Crystal, System, Theory, Remark, Equilibrium charge state for E_F = E_VBM of 4H-SiC [e], Defect charge state with the Fermi level at the conduction band edge of 4H-SiC [e]
substitutional P on the C site with added H near the SiO₂/4H-SiC{0001} interface, "3.8 Å inside 4H-SiC from interface 1, SiO₂/4H-SiC on the (0001) Si face", r2SCAN, one site in one model; shallow levels aren't counted; the passivant doesn't stay bonded at the defect, 2, 0.00